Calculations on Cu₅Zn (space group #12) with DFT-r2SCAN yield a shortest Cu–Cu distance of 2.52 Å and a Cu–Zn nearest-neighbor distance of 2.56 Å.

With DFT-r2SCAN, we obtain for K₂O₂Sn (space group #19) a principal component of the electric field gradient at the tin site of -24.0 ×10²¹ V/m² and a quadrupole asymmetry parameter for tin of 0.43.

With DFT-r2SCAN, we obtain for Au₅Mg₃ (space group #65) a real permittivity ε′ at 633 nm of -22 and an imaginary part of the relative permittivity at 633 nm of 15.

With DFT-r2SCAN, we obtain for CoCuSi₂Y (space group #119) a DOS at the Fermi level of 0.32 per eV per atom.

With DFT-r2SCAN, we obtain for Cu₂La₃Sn₄ (space group #12) an imaginary dielectric function ε_2 (interband only) at 0.5 eV of 24, an imaginary dielectric function ε_2 (interband only) at 0.75 eV of 19, an imaginary dielectric function ε_2 (interband only) at 1 eV of 25, an imaginary dielectric function ε_2 (interband only) at 1.25 eV of 28, an imaginary dielectric function ε_2 (interband only) at 1.5 eV of 24 and an imaginary dielectric function ε_2 (interband only) at 2 eV of 15.

Calculations on AuBaBiCa (space group #216) with r²SCAN+rVV10 yield a Ba–Au nearest-neighbor distance of 3.44 Å, a Ba–Bi nearest-neighbor distance of 3.44 Å and a Ca–Au nearest-neighbor distance of 3.44 Å.

Calculations on Ca2PdGe3 (space group P6/mmm) with DFT-r2SCAN yield an average partial charge on calcium by Bader partitioning of 1.43 e, an average partial charge on palladium by Bader partitioning of -0.92 e and an average partial charge on germanium by Bader partitioning of -0.64 e.

With DFT-r2SCAN, we obtain for MnMo₈ (space group #139) a ρλ product along the least favorable axis of 16.9 ×10⁻¹⁶ Ω m².